DFT results

[DFT (PBEsol)] 6R-CaSi2, neutral Si vacancy (site 1 of 2), supercell of 24 atoms, under calcium-rich conditions: E_f = 0.16 eV
[PET-OMat-S (machine-learned potential)] Li4Cl3Br [C2/m, monoclinic], neutral Br self-interstitial, 32-atom supercell under +3% (001) biaxial strain ({311} of the parent cubic lattice), pure-element chemical potentials: E_f = 2.17 eV
[PET-OMat-S (machine-learned potential)] Hf5ZrTiN7 [Cm, monoclinic], neutral N vacancy (site 7 of 7), 42-atom cell, chemical potentials of the pure elements: E_f = 2.98 eV
[SevenNet-l3i5 (machine-learned potential)] CdZnIn4O8 [F-43m, cubic], neutral In vacancy, 28-atom cell, chemical potentials of the pure elements: E_f = 8.03 eV
[DFT-LDA] GeBi4Te7 [P-3m1, trigonal], neutral Bi vacancy (site 2 of 2), 36-atom cell, chemical potentials of the pure elements (remark: doubtful: it includes the strain energy of another functional's geometry): E_f = 3.09 eV
[PET-OMat-S (machine-learned potential)] LiTiO2 [I41/amd], neutral C interstitial, 32-atom cell, from the pure elements: E_f = 5.22 eV
[DFT (PBE)] 4H-SiC, neutral C vacancy (site 2 of 2), supercell of 32 atoms, under silicon-rich conditions: E_f = 3.46 eV
[vdW-DF] NiPS3 [C2/m, monoclinic], neutral antisite Ni on the S sublattice (site 2 of 2), 30-atom cell, chemical potentials of the pure elements (remark: doubtful: it includes the strain energy of another functional's geometry): E_f = 1.35 eV
[DFT (PBE)] MgAl2 [Cmmm, orthorhombic], neutral Al vacancy (site 2 of 3), supercell of 36 atoms, under magnesium-rich conditions: E_f = 0.67 eV
[DFT (PBEsol)] CsCl-type TiZn, neutral antisite Zn on the Ti sublattice, supercell of 32 atoms, under zinc-rich conditions: E_f = 0.20 eV
[PET-OMat-S+D3(BJ) (machine-learned potential)] Ga4TeSe2S [P3m1, trigonal], neutral antisite Se on the Te sublattice, 32-atom cell, chemical potentials of the pure elements: E_f = -0.73 eV
[DFT-LDA] WMoN2 [P6_3/mmc, hexagonal], neutral Mo vacancy, 32-atom cell, chemical potentials of the pure elements (remark: doubtful: it includes the strain energy of another functional's geometry): E_f = 0.42 eV
[DFT (PBE)] Sb3As [R-3m, rhombohedral], neutral Sb vacancy, biaxially strained by +1.5% in the (0001) plane, supercell of 32 atoms, arsenic-rich: E_f = 1.34 eV
[PET-MAD-S 1.6 (machine-learned potential)] cubic Laves phase MgZn2, neutral antisite Zn on the Mg sublattice, supercell of 24 atoms, under magnesium-rich conditions: E_f = 0.98 eV
[r2SCAN meta-GGA] orthorhombic CaH2, neutral F interstitial, supercell of 24 atoms, under calcium-rich conditions: E_f = -3.39 eV
[LAK] HfSnS3Se [P3m1, trigonal], neutral Sn self-interstitial, 24-atom cell, chemical potentials of the pure elements (remark: doubtful: it includes the strain energy of another functional's geometry): E_f = 3.30 eV
[DFT (PBEsol)] RuAsP [Pmn2_1, orthorhombic], neutral As vacancy, 24-atom cell, chemical potentials of the pure elements: E_f = 3.08 eV
[DFT (PBE)] CaAl2CGe [P3m1, trigonal], neutral Al vacancy (4-fold site), 30-atom cell, chemical potentials of the pure elements: E_f = 0.66 eV
[DFT (PBEsol)] 211 MAX phase Zr2AlC, neutral Al vacancy, 32-atom cell, chemical potentials of the pure elements: E_f = 2.59 eV
[rev-vdW-DF2] graphite (C) [P6_3/mmc, hexagonal], neutral C vacancy (site 2 of 2), 36-atom cell, chemical potentials of the pure elements: E_f = 7.80 eV
[r2SCAN+rVV10] CrNbC2 [R-3m, rhombohedral], neutral C vacancy, 28-atom cell, chemical potentials of the pure elements (remark: doubtful: it includes the strain energy of another functional's geometry): E_f = 0.19 eV
[PET-OMat-S (machine-learned potential)] Sn3Ge2SiN8 [Pm, monoclinic], neutral N vacancy (site 2 of 8), 28-atom cell, chemical potentials of the pure elements: E_f = 0.84 eV
[PBE+D3(BJ)] WS2 [P6_3/mmc, hexagonal], neutral S vacancy, supercell of 24 atoms, under sulfur-rich conditions: E_f = 3.46 eV
[r2SCAN+rVV10] Bi2TiWO8 [C2, monoclinic], neutral O vacancy (site 3 of 4), 24-atom cell, chemical potentials of the pure elements (remark: doubtful: it includes the strain energy of another functional's geometry): E_f = 4.78 eV